Relaxed structures from a DFT study of the reaction O-Y(C5H5)2* + O3 → O-Y(C5H5)(C5H5O3)* (oxidant's insertion; following O-H* + YCp3 → O-Y(C5H5)2* + CpH; the grafted Y is bonded to one O and one OH of the surface) on α-cristobalite SiO2(101) with 4.9 single silanols per nm²

They can include metastable forms and reference structures, such as a clean host or a free molecule. Learned potentials proposed many of the starting structures, and made any amorphous part.

A slab (C10H25O67Si32Y, net moment 1.4 μB), relaxed in r2SCAN+rVV10 with the first 40 atoms held:
135
Lattice="12.8567 0 0 -2.0524 12.6918 0 0 0 25" pbc="T T F"
H 7.08 2.814 6
H 3.353 5.987 6
H -0.375 9.16 6
H 8.755 12.333 6
H 1.73 0.184 6.474
H 10.859 3.357 6.474
H 7.132 6.53 6.474
H 3.405 9.703 6.474
O 5.86 1.102 7.332
O 2.133 4.275 7.332
O 11.262 7.448 7.332
O 7.535 10.621 7.332
Si 6.589 2.542 7.355
Si 2.862 5.715 7.355
Si -0.866 8.888 7.355
Si 8.264 12.061 7.355
Si 2.254 0.294 7.843
O 9.266 0.518 7.774
Si 11.383 3.467 7.843
O 5.539 3.691 7.774
Si 7.656 6.64 7.843
O 1.812 6.864 7.774
Si 3.929 9.813 7.843
O 10.942 10.037 7.774
O 0 2.816 7.898
O 9.129 5.989 7.898
O 5.402 9.162 7.898
O 1.675 12.335 7.898
Si 5.232 0.017 8.345
O 2.383 1.84 8.29
Si 1.505 3.19 8.345
O 11.512 5.013 8.29
Si 10.634 6.363 8.345
O 7.785 8.186 8.29
Si 6.907 9.536 8.345
O 4.058 11.358 8.29
O 7.806 2.577 8.414
O 4.078 5.75 8.414
O 0.351 8.923 8.414
O 9.48 12.096 8.414
Si 9.1 1.718 8.85
O 10.408 2.668 8.869
Si 5.381 4.894 8.854
O 6.681 5.851 8.863
Si 1.652 8.066 8.852
O 2.955 9.021 8.862
Si 10.779 11.237 8.857
O -0.777 12.195 8.862
O 5.246 0.641 9.841
O 1.463 3.819 9.826
O 10.664 7.009 9.821
O 6.99 10.2 9.805
O 8.843 1.145 10.34
O 5.219 4.34 10.366
O 1.487 7.489 10.353
O 10.591 10.661 10.355
O 5.508 8.495 11.136
Si 6.292 9.908 11.213
Si 4.569 0.43 11.295
Si 0.871 3.634 11.316
O 9.301 5.296 11.257
Si 10.024 6.747 11.272
O 1.676 11.746 11.271
O 0.125 2.204 11.43
O 5.242 11.096 11.518
O 8.956 7.921 11.602
O 3.644 1.691 11.663
O -0.141 4.845 11.664
O 10.869 0.674 11.948
Si 9.397 1.303 11.852
Si 5.721 4.559 11.893
Si 1.956 7.755 11.88
Si 11.073 10.853 11.894
O 7.194 3.959 12.14
O -0.322 10.227 12.138
O 3.438 7.159 12.161
O 2.075 9.322 12.224
O 9.513 2.85 12.29
O 2.122 3.76 12.326
O 5.824 6.132 12.267
Si 4.995 7.507 12.321
O -1.675 12.412 12.293
O 5.763 0.367 12.417
Si 12.366 1.077 12.428
Si 8.754 4.27 12.394
O 11.176 6.832 12.399
O 7.415 9.929 12.374
Si 1.209 10.688 12.428
Si 8.741 9.062 12.731
Si 5.042 12.199 12.67
O 8.371 0.478 12.825
Si 3.378 2.845 12.772
Si -0.356 5.985 12.804
O 10.008 10.053 12.828
O 4.696 3.79 12.869
O 0.922 6.984 12.854
O 5.291 8.291 13.74
O 12.282 1.617 13.939
O 8.999 4.945 13.856
O 1.499 11.319 13.86
H 6.209 8.209 14.049
H 5.035 10.376 13.989
O 4.756 11.31 14.064
O 3.04 2.17 14.191
H 9.909 4.909 14.189
O -0.709 5.36 14.249
O 8.35 8.353 14.151
H 8.748 7.494 14.336
H 0.113 1.469 14.605
H 2.354 2.65 14.708
H -0.049 4.804 14.721
H 2.98 8.277 14.713
H 5.382 2.001 14.929
O 1.143 3.732 15.428
Y 2.824 11.488 15.471
C 2.809 8.823 15.627
H 0.592 9.08 15.634
C 5.451 1.379 15.808
H 7.599 0.789 15.851
C 1.54 9.239 16.127
C 6.618 0.747 16.301
O 0.802 1.77 16.39
O 0.561 3.043 16.418
H 4.857 9.028 16.466
C 3.798 9.227 16.545
H 3.353 1.42 16.583
C 4.372 1.079 16.693
C 1.748 9.895 17.345
C 6.283 0.09 17.492
C 3.147 9.866 17.625
C 4.884 0.299 17.736
H 0.984 10.309 17.987
H 4.913 12.245 18.133
H 3.616 10.225 18.527
H 2.283 12.638 18.595

A slab (C10H25O67Si32Y), relaxed in r2SCAN+rVV10 with the first 40 atoms held:
135
Lattice="12.8567 0 0 -2.0524 12.6918 0 0 0 25" pbc="T T F"
H 7.08 2.814 6
H 3.353 5.987 6
H -0.375 9.16 6
H 8.755 12.333 6
H 1.73 0.184 6.474
H 10.859 3.357 6.474
H 7.132 6.53 6.474
H 3.405 9.703 6.474
O 5.86 1.102 7.332
O 2.133 4.275 7.332
O 11.262 7.448 7.332
O 7.535 10.621 7.332
Si 6.589 2.542 7.355
Si 2.862 5.715 7.355
Si -0.866 8.888 7.355
Si 8.264 12.061 7.355
Si 2.254 0.294 7.843
O 9.266 0.518 7.774
Si 11.383 3.467 7.843
O 5.539 3.691 7.774
Si 7.656 6.64 7.843
O 1.812 6.864 7.774
Si 3.929 9.813 7.843
O 10.942 10.037 7.774
O 0 2.816 7.898
O 9.129 5.989 7.898
O 5.402 9.162 7.898
O 1.675 12.335 7.898
Si 5.232 0.017 8.345
O 2.383 1.84 8.29
Si 1.505 3.19 8.345
O 11.512 5.013 8.29
Si 10.634 6.363 8.345
O 7.785 8.186 8.29
Si 6.907 9.536 8.345
O 4.058 11.358 8.29
O 7.806 2.577 8.414
O 4.078 5.75 8.414
O 0.351 8.923 8.414
O 9.48 12.096 8.414
Si 9.102 1.718 8.852
O 10.408 2.669 8.868
Si 5.381 4.894 8.854
O 6.681 5.852 8.863
Si 1.65 8.066 8.855
O 2.955 9.019 8.862
Si 10.779 11.236 8.857
O -0.777 12.195 8.861
O 5.249 0.634 9.842
O 1.469 3.821 9.83
O 10.645 7.031 9.807
O 6.987 10.196 9.807
O 8.865 1.147 10.347
O 5.221 4.344 10.367
O 1.476 7.492 10.357
O 10.591 10.656 10.353
O 5.472 8.519 11.144
Si 6.273 9.924 11.209
Si 4.553 0.427 11.285
Si 0.863 3.639 11.317
O 9.279 5.326 11.251
Si 9.996 6.78 11.254
O 1.66 11.743 11.268
O 0.095 2.217 11.408
O 5.234 11.13 11.492
O 3.621 1.694 11.62
O 8.927 7.951 11.583
O -0.142 4.856 11.671
Si 9.385 1.327 11.869
Si 5.704 4.576 11.898
Si 1.93 7.757 11.89
Si 11.056 10.868 11.895
O 10.847 0.691 12.034
O 7.179 3.988 12.168
O 3.413 7.165 12.174
O 2.049 9.324 12.234
O -0.343 10.244 12.165
O 9.495 2.88 12.283
O 5.799 6.151 12.264
Si 4.968 7.524 12.326
O -1.694 12.432 12.266
O 5.734 0.374 12.421
Si 12.363 1.103 12.436
O 2.093 3.714 12.361
Si 8.742 4.304 12.399
O 11.168 6.885 12.353
O 7.384 9.946 12.381
Si 1.193 10.696 12.437
Si 8.716 9.082 12.725
Si 5.025 12.216 12.657
O 8.336 0.512 12.828
Si 3.379 2.818 12.762
Si -0.398 6.007 12.792
O 9.98 10.077 12.825
O 4.667 3.803 12.86
O 0.897 6.985 12.868
O 5.265 8.307 13.746
O 9.01 4.987 13.852
O 1.504 11.334 13.862
O 12.344 1.636 13.955
H 5.013 10.371 13.959
O 4.748 11.308 14.04
H 9.938 5.001 14.145
H 6.184 8.224 14.053
O 8.334 8.358 14.141
O 3.118 2.052 14.153
O -0.845 5.401 14.217
H 8.724 7.493 14.312
H 0.252 2.06 14.366
H -0.265 4.767 14.715
H 2.924 8.336 14.72
H 2.927 2.62 14.935
H 5.466 2.078 14.964
O 0.728 3.679 15.411
Y 2.844 11.557 15.455
C 2.781 8.89 15.634
H 7.703 0.783 15.687
H 0.569 9.193 15.68
C 5.577 1.432 15.822
O 1.669 4.399 16.021
C 6.757 0.753 16.209
O 2.799 3.778 16.193
C 1.528 9.335 16.155
H 4.845 9.057 16.434
C 3.793 9.279 16.531
C 4.559 1.135 16.778
H 3.555 1.534 16.779
C 6.493 0.07 17.402
C 1.772 9.996 17.364
C 3.174 9.937 17.619
C 5.126 0.316 17.759
H 1.029 10.428 18.018
H 5.151 12.184 17.973
H 3.668 10.285 18.512
H 2.582 12.653 18.652

A slab (C10H25O67Si32Y), relaxed in r2SCAN+rVV10 with the first 40 atoms held:
135
Lattice="12.8567 0 0 -2.0524 12.6918 0 0 0 25" pbc="T T F"
H 7.08 2.814 6
H 3.353 5.987 6
H -0.375 9.16 6
H 8.755 12.333 6
H 1.73 0.184 6.474
H 10.859 3.357 6.474
H 7.132 6.53 6.474
H 3.405 9.703 6.474
O 5.86 1.102 7.332
O 2.133 4.275 7.332
O 11.262 7.448 7.332
O 7.535 10.621 7.332
Si 6.589 2.542 7.355
Si 2.862 5.715 7.355
Si -0.866 8.888 7.355
Si 8.264 12.061 7.355
Si 2.254 0.294 7.843
O 9.266 0.518 7.774
Si 11.383 3.467 7.843
O 5.539 3.691 7.774
Si 7.656 6.64 7.843
O 1.812 6.864 7.774
Si 3.929 9.813 7.843
O 10.942 10.037 7.774
O 0 2.816 7.898
O 9.129 5.989 7.898
O 5.402 9.162 7.898
O 1.675 12.335 7.898
Si 5.232 0.017 8.345
O 2.383 1.84 8.29
Si 1.505 3.19 8.345
O 11.512 5.013 8.29
Si 10.634 6.363 8.345
O 7.785 8.186 8.29
Si 6.907 9.536 8.345
O 4.058 11.358 8.29
O 7.806 2.577 8.414
O 4.078 5.75 8.414
O 0.351 8.923 8.414
O 9.48 12.096 8.414
Si 9.098 1.716 8.851
O 10.407 2.666 8.869
Si 5.38 4.893 8.858
O 6.681 5.849 8.865
Si 1.652 8.071 8.857
O 2.958 9.019 8.861
Si 10.779 11.237 8.858
O -0.777 12.196 8.861
O 5.281 0.636 9.832
O 1.464 3.806 9.84
O 10.646 7.01 9.819
O 6.993 10.197 9.805
O 8.821 1.141 10.335
O 5.207 4.345 10.372
O 1.481 7.548 10.378
O 10.601 10.659 10.357
O 5.514 8.485 11.137
Si 6.283 9.908 11.205
O 1.667 11.74 11.241
Si 4.572 0.415 11.26
Si 0.864 3.625 11.33
O 9.281 5.301 11.269
Si 10 6.755 11.268
O 0.062 2.226 11.433
O 5.222 11.093 11.488
O 3.628 1.684 11.556
O 8.936 7.932 11.601
O -0.107 4.867 11.695
O 10.824 0.644 11.947
Si 9.36 1.291 11.853
Si 5.688 4.552 11.908
Si 1.937 7.815 11.912
Si 11.056 10.879 11.9
O 7.167 3.968 12.159
O 3.417 7.213 12.183
O -0.336 10.274 12.185
O 9.479 2.841 12.283
O 5.769 6.121 12.298
Si 4.983 7.521 12.333
O 2.051 9.374 12.31
O -1.706 12.444 12.274
O 5.739 0.357 12.405
Si 12.307 1.093 12.429
O 2.096 3.667 12.375
Si 8.731 4.268 12.401
O 11.165 6.854 12.378
O 7.398 9.943 12.374
Si 1.19 10.754 12.46
Si 3.384 2.766 12.739
Si 8.724 9.078 12.729
Si 5.013 12.176 12.659
O 8.332 0.466 12.824
Si -0.367 6.025 12.806
O 9.99 10.07 12.824
O 4.661 3.756 12.87
O 0.901 7.031 12.873
O 5.296 8.317 13.741
O 1.474 11.495 13.85
O 12.193 1.585 13.947
O 8.985 4.937 13.864
H 5.008 10.315 13.93
H 6.216 8.239 14.049
O 4.728 11.249 14.024
H 3.029 1.016 14.064
O 3.14 1.976 14.13
O 8.332 8.371 14.149
H 9.899 4.924 14.184
O -0.763 5.431 14.256
H 0.003 2.133 14.404
H 8.744 7.524 14.352
H -0.13 4.869 14.742
H 2.983 8.196 14.657
H 5.588 1.896 14.903
O 0.817 3.479 15.205
H 0.552 9.042 15.41
Y 2.852 11.398 15.499
C 2.754 8.735 15.561
C 5.608 1.272 15.784
H 7.713 0.55 15.856
C 1.466 9.17 15.971
C 6.726 0.571 16.293
O 1.249 3.179 16.419
H 3.523 1.474 16.561
H 4.738 8.875 16.557
C 3.681 9.097 16.562
C 4.507 1.045 16.662
O 1.256 1.943 16.7
C 1.598 9.803 17.219
C 4.281 12.62 17.478
C 2.966 9.734 17.601
C 4.954 0.223 17.707
H 0.798 10.23 17.806
H 4.919 12.032 18.121
H 3.379 10.087 18.532
H 2.319 12.596 18.558

A slab (C10H25O67Si32Y), relaxed in r2SCAN+rVV10 with the first 40 atoms held:
135
Lattice="12.8567 0 0 -2.0524 12.6918 0 0 0 25" pbc="T T F"
H 7.08 2.814 6
H 3.353 5.987 6
H -0.375 9.16 6
H 8.755 12.333 6
H 1.73 0.184 6.474
H 10.859 3.357 6.474
H 7.132 6.53 6.474
H 3.405 9.703 6.474
O 5.86 1.102 7.332
O 2.133 4.275 7.332
O 11.262 7.448 7.332
O 7.535 10.621 7.332
Si 6.589 2.542 7.355
Si 2.862 5.715 7.355
Si -0.866 8.888 7.355
Si 8.264 12.061 7.355
Si 2.254 0.294 7.843
O 9.266 0.518 7.774
Si 11.383 3.467 7.843
O 5.539 3.691 7.774
Si 7.656 6.64 7.843
O 1.812 6.864 7.774
Si 3.929 9.813 7.843
O 10.942 10.037 7.774
O 0 2.816 7.898
O 9.129 5.989 7.898
O 5.402 9.162 7.898
O 1.675 12.335 7.898
Si 5.232 0.017 8.345
O 2.383 1.84 8.29
Si 1.505 3.19 8.345
O 11.512 5.013 8.29
Si 10.634 6.363 8.345
O 7.785 8.186 8.29
Si 6.907 9.536 8.345
O 4.058 11.358 8.29
O 7.806 2.577 8.414
O 4.078 5.75 8.414
O 0.351 8.923 8.414
O 9.48 12.096 8.414
Si 9.102 1.716 8.856
O 10.407 2.67 8.867
Si 5.378 4.892 8.859
O 6.68 5.847 8.865
Si 1.653 8.071 8.852
O 2.958 9.021 8.861
Si 10.779 11.236 8.854
O -0.778 12.195 8.861
O 5.284 0.644 9.828
O 1.464 3.832 9.826
O 10.645 6.995 9.828
O 6.973 10.2 9.806
O 10.585 10.645 10.345
O 8.88 1.138 10.352
O 5.188 4.342 10.372
O 1.48 7.541 10.367
Si 4.557 0.427 11.247
O 5.508 8.488 11.15
Si 6.27 9.917 11.214
O 1.646 11.756 11.213
Si 0.825 3.65 11.298
O 9.221 5.327 11.279
Si 9.988 6.757 11.278
O 0.029 2.239 11.355
O 3.611 1.698 11.529
O 5.21 11.1 11.514
O 8.948 7.96 11.595
O -0.153 4.884 11.655
Si 9.353 1.317 11.892
Si 5.644 4.543 11.917
Si 1.924 7.831 11.898
Si 11.048 10.882 11.882
O 10.823 0.708 12.111
O 7.122 3.96 12.173
O 3.4 7.228 12.189
O -0.348 10.273 12.166
O -1.701 12.456 12.211
O 9.447 2.874 12.298
O 5.732 6.111 12.305
Si 4.968 7.524 12.343
O 2.044 9.394 12.275
O 5.711 0.368 12.402
Si 12.356 1.123 12.414
O 2.044 3.686 12.357
Si 8.681 4.29 12.411
O 11.138 6.824 12.406
O 7.393 9.957 12.375
Si 1.176 10.768 12.434
Si 3.32 2.767 12.711
Si 8.723 9.096 12.728
Si 4.984 12.191 12.677
O 8.302 0.488 12.83
Si -0.364 6.015 12.805
O 0.871 7.063 12.849
O 9.981 10.101 12.827
O 4.608 3.743 12.87
O 5.29 8.311 13.752
O 1.448 11.511 13.821
O 12.47 1.671 13.929
O 8.927 4.958 13.876
H 5.017 10.358 13.967
H 3.123 1.001 14.06
O 2.922 1.95 14.057
H 6.208 8.229 14.06
O 8.338 8.384 14.147
O 4.693 11.277 14.051
H 0.476 1.977 14.231
H 9.819 4.87 14.236
O -0.604 5.308 14.23
H 8.751 7.537 14.348
H 2.939 8.112 14.467
H 5.339 1.792 15.025
H -0.246 5.707 15.054
H 0.443 8.918 15.073
C 2.623 8.554 15.394
Y 2.754 11.265 15.521
C 1.309 8.999 15.713
C 5.293 1.144 15.888
O 2.17 6.309 16.084
H 7.415 0.527 16.158
C 6.389 0.49 16.496
H 3.142 1.228 16.458
C 3.478 8.877 16.484
C 4.133 0.845 16.645
H 4.526 8.627 16.553
O 0.069 6.336 16.666
O 1.324 6.325 17.03
C 1.343 9.529 17.009
C 2.68 9.425 17.497
H 0.497 9.908 17.564
C 3.861 12.479 17.622
C 4.517 0.006 17.714
H 4.46 11.89 18.3
H 3.012 9.723 18.48
H 1.811 12.315 18.485

A slab (C10H25O67Si32Y), relaxed in r2SCAN+rVV10 with the first 40 atoms held:
135
Lattice="12.8567 0 0 -2.0524 12.6918 0 0 0 25" pbc="T T F"
H 7.08 2.814 6
H 3.353 5.987 6
H -0.375 9.16 6
H 8.755 12.333 6
H 1.73 0.184 6.474
H 10.859 3.357 6.474
H 7.132 6.53 6.474
H 3.405 9.703 6.474
O 5.86 1.102 7.332
O 2.133 4.275 7.332
O 11.262 7.448 7.332
O 7.535 10.621 7.332
Si 6.589 2.542 7.355
Si 2.862 5.715 7.355
Si -0.866 8.888 7.355
Si 8.264 12.061 7.355
Si 2.254 0.294 7.843
O 9.266 0.518 7.774
Si 11.383 3.467 7.843
O 5.539 3.691 7.774
Si 7.656 6.64 7.843
O 1.812 6.864 7.774
Si 3.929 9.813 7.843
O 10.942 10.037 7.774
O 0 2.816 7.898
O 9.129 5.989 7.898
O 5.402 9.162 7.898
O 1.675 12.335 7.898
Si 5.232 0.017 8.345
O 2.383 1.84 8.29
Si 1.505 3.19 8.345
O 11.512 5.013 8.29
Si 10.634 6.363 8.345
O 7.785 8.186 8.29
Si 6.907 9.536 8.345
O 4.058 11.358 8.29
O 7.806 2.577 8.414
O 4.078 5.75 8.414
O 0.351 8.923 8.414
O 9.48 12.096 8.414
Si 1.654 8.071 8.845
Si 9.103 1.717 8.855
O 10.407 2.671 8.867
Si 5.377 4.892 8.858
O 6.681 5.846 8.865
O 2.956 9.024 8.861
Si 10.779 11.236 8.855
O -0.777 12.195 8.861
O 5.278 0.638 9.834
O 1.457 3.833 9.828
O 10.652 6.99 9.831
O 6.973 10.2 9.807
O 1.486 7.507 10.345
O 10.587 10.649 10.347
O 8.883 1.139 10.351
O 5.182 4.339 10.368
O 5.524 8.482 11.153
Si 6.282 9.911 11.221
O 1.65 11.76 11.246
Si 4.568 0.425 11.263
Si 0.842 3.635 11.308
O 9.233 5.314 11.276
Si 9.998 6.745 11.281
O 0.069 2.213 11.364
O 5.223 11.093 11.531
O 3.625 1.694 11.561
O 8.958 7.945 11.602
O -0.155 4.846 11.7
Si 9.372 1.31 11.886
Si 5.664 4.536 11.905
Si 1.955 7.801 11.865
Si 11.064 10.863 11.884
O 10.843 0.693 12.087
O 7.138 3.929 12.131
O 3.425 7.189 12.149
O -0.332 10.24 12.143
O 2.08 9.369 12.217
O -1.682 12.434 12.237
O 9.475 2.866 12.3
O 5.775 6.103 12.292
Si 4.988 7.504 12.336
O 5.725 0.363 12.414
Si 12.372 1.103 12.416
O 2.07 3.694 12.354
Si 8.688 4.271 12.398
O 11.146 6.801 12.413
O 7.411 9.948 12.376
Si 1.193 10.723 12.426
Si 3.344 2.782 12.728
Si 8.735 9.083 12.735
Si 5.003 12.191 12.689
O 8.322 0.489 12.828
Si -0.342 6.018 12.81
O 0.887 7.068 12.821
O 10.001 10.079 12.829
O 4.635 3.75 12.876
O 5.281 8.284 13.751
O 12.45 1.664 13.93
O 8.898 4.941 13.869
O 1.458 11.372 13.859
H 5.053 10.399 14.042
H 3.149 1.056 14.129
O 2.943 2 14.095
H 6.185 8.19 14.091
O 4.712 11.312 14.078
O 8.353 8.375 14.156
H 0.44 1.99 14.253
H 9.756 4.801 14.286
O -0.519 5.387 14.288
H 8.768 7.53 14.359
H 2.918 8.464 14.351
H 0.555 9 14.923
H -0.129 5.922 14.999
H 5.43 1.855 15.107
C 2.662 8.312 15.397
O 2.691 6.874 15.539
Y 2.766 11.373 15.562
C 1.173 8.68 15.763
C 5.373 1.201 15.966
O 0.603 7.38 16.122
H 7.479 0.524 16.221
C 3.498 9.047 16.413
C 6.455 0.517 16.567
H 3.227 1.342 16.551
O 1.753 6.644 16.593
H 4.525 8.759 16.588
C 4.209 0.929 16.729
C 1.31 9.611 16.929
C 2.616 9.495 17.409
H 0.457 9.908 17.523
C 3.913 12.512 17.691
C 4.576 0.075 17.792
H 2.937 9.869 18.374
H 4.502 11.906 18.364
H 1.862 12.391 18.558

A slab (C10H25O67Si32Y), relaxed in r2SCAN+rVV10 with the first 40 atoms held:
135
Lattice="12.8567 0 0 -2.0524 12.6918 0 0 0 25" pbc="T T F"
H 7.08 2.814 6
H 3.353 5.987 6
H -0.375 9.16 6
H 8.755 12.333 6
H 1.73 0.184 6.474
H 10.859 3.357 6.474
H 7.132 6.53 6.474
H 3.405 9.703 6.474
O 5.86 1.102 7.332
O 2.133 4.275 7.332
O 11.262 7.448 7.332
O 7.535 10.621 7.332
Si 6.589 2.542 7.355
Si 2.862 5.715 7.355
Si -0.866 8.888 7.355
Si 8.264 12.061 7.355
Si 2.254 0.294 7.843
O 9.266 0.518 7.774
Si 11.383 3.467 7.843
O 5.539 3.691 7.774
Si 7.656 6.64 7.843
O 1.812 6.864 7.774
Si 3.929 9.813 7.843
O 10.942 10.037 7.774
O 0 2.816 7.898
O 9.129 5.989 7.898
O 5.402 9.162 7.898
O 1.675 12.335 7.898
Si 5.232 0.017 8.345
O 2.383 1.84 8.29
Si 1.505 3.19 8.345
O 11.512 5.013 8.29
Si 10.634 6.363 8.345
O 7.785 8.186 8.29
Si 6.907 9.536 8.345
O 4.058 11.358 8.29
O 7.806 2.577 8.414
O 4.078 5.75 8.414
O 0.351 8.923 8.414
O 9.48 12.096 8.414
Si 1.653 8.071 8.849
Si 9.103 1.717 8.854
O 10.407 2.672 8.867
Si 5.377 4.892 8.86
O 6.681 5.846 8.865
O 2.957 9.023 8.861
Si 10.78 11.236 8.856
O -0.778 12.196 8.861
O 5.265 0.636 9.835
O 1.469 3.84 9.82
O 10.642 6.99 9.832
O 6.976 10.192 9.809
O 10.601 10.646 10.348
O 8.887 1.141 10.351
O 5.181 4.349 10.374
O 1.479 7.526 10.356
O 5.5 8.495 11.166
Si 6.271 9.918 11.219
Si 4.559 0.43 11.268
O 0.049 2.234 11.344
Si 0.825 3.654 11.288
O 9.193 5.336 11.277
Si 9.974 6.758 11.278
O 1.645 11.763 11.272
O 5.221 11.115 11.502
O 3.615 1.702 11.563
O -0.171 4.877 11.636
O 8.95 7.971 11.598
Si 9.369 1.328 11.886
Si 5.644 4.551 11.917
Si 1.935 7.809 11.884
Si 11.061 10.88 11.888
O 10.839 0.719 12.105
O 7.114 3.942 12.16
O 3.404 7.194 12.165
O -0.339 10.264 12.186
O -1.686 12.455 12.215
O 9.459 2.887 12.289
O 2.043 3.714 12.347
O 5.752 6.117 12.308
O 2.059 9.371 12.256
O 5.725 0.375 12.411
Si 12.374 1.124 12.409
Si 8.668 4.289 12.405
O 11.119 6.799 12.415
Si 4.963 7.519 12.352
O 7.392 9.961 12.381
Si 1.19 10.737 12.466
Si 3.313 2.796 12.719
Si 8.724 9.105 12.735
Si 5.007 12.202 12.671
O 8.319 0.504 12.825
Si -0.366 6.013 12.782
O 0.87 7.053 12.829
O 9.983 10.109 12.827
O 4.604 3.763 12.877
O 5.251 8.308 13.764
O 12.491 1.684 13.921
O 8.895 4.952 13.875
O 1.477 11.402 13.889
H 5.022 10.373 13.994
O 4.731 11.304 14.048
H 3.112 1.078 14.13
O 2.88 2.015 14.079
H 6.155 8.213 14.106
H 0.505 1.961 14.228
O -0.569 5.327 14.233
O 8.346 8.396 14.155
H 9.761 4.821 14.28
H 8.781 7.566 14.375
H 2.762 8.604 14.502
H 5.456 1.996 14.858
H 0.031 5.633 14.926
H 0.545 9.207 15.319
Y 2.853 11.535 15.543
C 2.652 8.477 15.582
C 5.487 1.386 15.749
H 7.614 0.741 15.831
O 1.294 6.692 15.95
O 2.696 7.063 15.879
C 1.243 8.934 16.114
C 6.629 0.743 16.274
H 3.408 1.55 16.54
H 4.676 8.915 16.515
C 3.635 9.203 16.464
C 4.406 1.151 16.64
O 0.754 7.736 16.771
C 1.557 9.953 17.168
C 6.262 0.109 17.48
C 2.907 9.782 17.505
C 4.889 0.364 17.708
H 0.798 10.337 17.835
H 4.87 12.236 18.121
H 3.362 10.202 18.393
H 4.312 0.03 18.557

A slab (C10H25O67Si32Y), relaxed in r2SCAN+rVV10 with the first 40 atoms held:
135
Lattice="12.8567 0 0 -2.0524 12.6918 0 0 0 25" pbc="T T F"
H 7.08 2.814 6
H 3.353 5.987 6
H -0.375 9.16 6
H 8.755 12.333 6
H 1.73 0.184 6.474
H 10.859 3.357 6.474
H 7.132 6.53 6.474
H 3.405 9.703 6.474
O 5.86 1.102 7.332
O 2.133 4.275 7.332
O 11.262 7.448 7.332
O 7.535 10.621 7.332
Si 6.589 2.542 7.355
Si 2.862 5.715 7.355
Si -0.866 8.888 7.355
Si 8.264 12.061 7.355
Si 2.254 0.294 7.843
O 9.266 0.518 7.774
Si 11.383 3.467 7.843
O 5.539 3.691 7.774
Si 7.656 6.64 7.843
O 1.812 6.864 7.774
Si 3.929 9.813 7.843
O 10.942 10.037 7.774
O 0 2.816 7.898
O 9.129 5.989 7.898
O 5.402 9.162 7.898
O 1.675 12.335 7.898
Si 5.232 0.017 8.345
O 2.383 1.84 8.29
Si 1.505 3.19 8.345
O 11.512 5.013 8.29
Si 10.634 6.363 8.345
O 7.785 8.186 8.29
Si 6.907 9.536 8.345
O 4.058 11.358 8.29
O 7.806 2.577 8.414
O 4.078 5.75 8.414
O 0.351 8.923 8.414
O 9.48 12.096 8.414
Si 1.654 8.071 8.845
Si 9.102 1.716 8.854
O 10.407 2.67 8.868
Si 5.377 4.892 8.858
O 6.681 5.846 8.865
O 2.956 9.023 8.861
Si 10.779 11.237 8.855
O -0.777 12.195 8.861
O 5.28 0.638 9.833
O 1.46 3.831 9.829
O 10.652 6.986 9.833
O 6.974 10.198 9.808
O 8.878 1.139 10.35
O 1.486 7.51 10.346
O 10.587 10.652 10.348
O 5.178 4.339 10.366
O 5.535 8.471 11.152
Si 6.288 9.903 11.223
O 1.664 11.747 11.242
Si 4.574 0.418 11.263
Si 0.848 3.627 11.309
O 9.242 5.305 11.282
Si 10.004 6.737 11.286
O 0.078 2.204 11.363
O 5.224 11.08 11.536
O 3.624 1.681 11.563
O 8.963 7.934 11.613
O -0.15 4.835 11.704
Si 9.375 1.301 11.883
Si 5.666 4.529 11.902
Si 1.959 7.796 11.865
Si 11.069 10.861 11.884
O 10.846 0.682 12.069
O 7.141 3.919 12.115
O 3.431 7.183 12.14
O -0.326 10.237 12.134
O 2.084 9.362 12.229
O -1.678 12.429 12.248
O 9.478 2.855 12.307
O 5.779 6.093 12.298
Si 4.993 7.495 12.335
O 5.733 0.359 12.412
Si 12.372 1.097 12.413
O 2.076 3.682 12.356
Si 8.689 4.26 12.398
O 11.156 6.795 12.414
O 7.418 9.943 12.376
Si 1.199 10.718 12.425
Si 3.35 2.77 12.73
Si 8.742 9.079 12.74
Si 5.008 12.182 12.691
O 8.33 0.475 12.826
Si -0.334 6.008 12.812
O 0.896 7.056 12.821
O 10.009 10.073 12.829
O 4.64 3.739 12.873
O 5.28 8.278 13.75
O 12.43 1.662 13.926
O 8.885 4.926 13.871
O 1.458 11.377 13.855
H 5.052 10.393 14.046
H 3.129 1.037 14.113
O 2.963 1.989 14.101
H 6.181 8.179 14.097
O 4.713 11.307 14.08
O 8.359 8.383 14.165
H 0.405 2.02 14.253
H 9.727 4.759 14.309
O -0.507 5.376 14.29
H 8.791 7.551 14.386
H 2.917 8.442 14.359
H 0.556 9.003 14.912
H -0.125 5.918 15.001
H 5.449 1.848 15.117
C 2.654 8.304 15.405
O 2.674 6.866 15.563
Y 2.766 11.373 15.562
C 1.166 8.683 15.758
C 5.39 1.194 15.975
O 0.583 7.39 16.121
H 7.49 0.506 16.229
C 3.488 9.043 16.419
C 6.467 0.503 16.574
H 3.244 1.343 16.557
O 1.725 6.651 16.61
H 4.513 8.752 16.601
C 4.223 0.925 16.737
C 1.301 9.619 16.92
C 2.603 9.499 17.408
H 0.445 9.923 17.507
C 3.921 12.497 17.696
C 4.586 0.066 17.797
H 2.921 9.875 18.373
H 4.505 11.883 18.366
H 1.868 12.383 18.561
